Computed values

compound & symmetry & case & functional & substitution energy E$_{sub}$ [eV] \\
\hline
L12 Ni$_3$Sn & #221 & Be$_{\mathrm{Ni}}$, 1 out of 24 & GGA-PBEsol & 0.11 \\